Calculated properties

Compound, Space group, System, Method, Vacuum work function [eV]
PtNiGe2, P21/m, "(010) surface, 7.3 Å film", LDA, 4.78